DFT results

DFT (r2SCAN) predicts that hexagonal LaAuIn (P-62m, #189) has a plasma frequency of 2.76 eV, a rms Fermi velocity of 4.14 ×10⁵ m/s, a resistivity times mean free path of 27.7 ×10⁻¹⁶ Ω m², a lowest plasma frequency of 2.11 eV, a highest plasma frequency of 3.73 eV and a resistivity times mean free path along best axis of 15.9 ×10⁻¹⁶ Ω m².
DFT (r2SCAN) predicts that orthorhombic MgCu5Zn7 (Imm2, #44) has an electrons per atom (filled shells, Cu 3d) of 9.8, a band centre from the Fermi level (filled shells, Cu 3d) of -3.40 eV, an electrons per atom (filled shells, Zn 3d) of 10 and a band centre from the Fermi level (filled shells, Zn 3d) of -7.67 eV.
DFT (r2SCAN) predicts that orthorhombic Pd3InSb2 (Cmcm, #63) (remark: metallic, and in good metals electrons carry most of the heat) has a bulk over shear modulus of 3.64, a longitudinal sound speed of 4.13 km/s, a transverse sound speed of 1.85 km/s, a mean sound speed of 2.09 km/s, a Debye temperature of 228 K and a minimum lattice thermal conductivity of 0.59 W/(m K).
DFT (r2SCAN) predicts that orthorhombic Mg3Rh2Pd (Cmmm, #65) has a theoretical band gap of 0.00 eV.